formula; system; method; result
Hf + Bi system (two neutral atoms in free space); lowest state found, positive when the dipole vector (− to +) points toward Bi; scalar-relativistic r2SCAN; "dipole moment function μ(R) at R = 1.6 Å -0.27 D; dipole moment function μ(R) at R = 1.8 Å -1.76 D; dipole moment function μ(R) at R = 2 Å -2.65 D; dipole moment function μ(R) at R = 2.2 Å -3.44 D; dipole moment function μ(R) at R = 2.4 Å -3.85 D"
gaseous Ru(CO)4; -; PBE0-D3(BJ); "permanent electric dipole moment 1.16 D; highest occupied molecular orbital eigenvalue, ε_HOMO -6.58 eV; calculated HOMO–LUMO gap 3.65 eV; E_ZPE 86.7 kJ/mol; S°_298 408 J/(mol K); harmonic ν̃ of the most intense IR band 2101 cm⁻¹"
gaseous RhH(C2H4)(SiH3)(acac); acac: acetylacetonate; ωB97X-D3(BJ); magnitude of the dipole moment 2.56 D
gaseous GeH3N(CH3)2; -; ωB97X-D3(BJ); magnitude of the dipole moment 0.60 D
gaseous Cu(SiH3)2Cp; -; ωB97X-D3(BJ); magnitude of the dipole moment 0.07 D
gaseous O3; -; PBE0-D3(BJ); "dipole moment (magnitude) 0.54 D; orbital energy of the HOMO, ε_HOMO -9.73 eV; calculated HOMO-LUMO gap 5.27 eV; ZPVE 17.8 kJ/mol; absolute entropy at 298 K and standard pressure 238 J/(mol K)"
H + Ru system (two neutral atoms in free space); lowest state found, positive when the dipole vector (− to +) points toward Ru; scalar-relativistic r2SCAN; "dipole moment function μ(R) at R = 0.6 Å 0.50 D; dipole moment function μ(R) at R = 0.7 Å 0.58 D; dipole moment function μ(R) at R = 0.8 Å 0.70 D; dipole moment function μ(R) at R = 0.9 Å 0.85 D; dipole moment function μ(R) at R = 1 Å 1.02 D; dipole moment function μ(R) at R = 1.1 Å 1.20 D"
gaseous SnMe3(OH); -; PBE0-D3(BJ); "permanent electric dipole moment 2.14 D; highest occupied molecular orbital eigenvalue, ε_HOMO -7.49 eV; calculated HOMO–LUMO gap 6.99 eV; E_ZPE 316.7 kJ/mol; S°_298 418 J/(mol K); harmonic ν̃ of the most intense IR band 782 cm⁻¹"
gaseous Ag(hfac)(N2); hfac: hexafluoroacetylacetonato; PBE0-D3(BJ); "permanent electric dipole moment 5.44 D; highest occupied molecular orbital eigenvalue, ε_HOMO -7.35 eV; calculated HOMO–LUMO gap 5.05 eV; E_ZPE 193.2 kJ/mol; S°_298 555 J/(mol K); harmonic ν̃ of the most intense IR band 1189 cm⁻¹"
gaseous In(SiCl3)Cl2; -; PBE0-D3(BJ); "permanent electric dipole moment 2.11 D; highest occupied molecular orbital eigenvalue, ε_HOMO -8.48 eV; calculated HOMO–LUMO gap 5.93 eV; E_ZPE 21.7 kJ/mol; S°_298 465 J/(mol K); harmonic ν̃ of the most intense IR band 594 cm⁻¹"
gaseous Ga(PEt3)Cl3; from the crystal with space group P21/c, 4 formula units per primitive cell; rev-vdW-DF2; "dipole moment magnitude 8.68 D; d_avg(Ga–Cl) 2.185 Å; d_avg(Ga–P) 2.391 Å"
gaseous iPrCp; name: isopropylcyclopentadienyl radical; ωB97M-V without VV10//ωB97X-D3(BJ); permanent electric dipole moment 0.71 D